Compound, System, Theory, Remark, Hf 4f XPS binding energy difference (solid vs. Fermi level minus gas-phase HfF4 vs. vacuum level) [eV]
monoclinic HfO2(010) between TiN(001) electrodes with 7.5 more O per nm², mean line of the regular Hf atoms 3 to 5.5 Å from the metal in the monoclinic HfO2(010) in a stack, LAK ΔSCF on r²SCAN geometries, one small model of the interface; the oxide's binding energies are probably too high, -8.55
orthorhombic Hf0.5Zr0.5O2 between W(001) electrodes with 6.0 more O per nm², Hf atom (bonded to 6 O at 1.95 to 2.74 Å and 1 F at 2.23 Å; bonded to the added F; 3.2 Å into the orthorhombic Hf0.5Zr0.5O2 from the electrode's outer plane that the polarization points away from) at F on O's site (1.9 Å into the orthorhombic Hf0.5Zr0.5O2 from the electrode's outer plane that the polarization points away from) in a stack, r²SCAN ΔSCF, "atoms' shifts narrowly missed their lab check; one small model of the interface; the stack has a lower, rebuilt form; the oxide's binding energies are probably too high", -8.58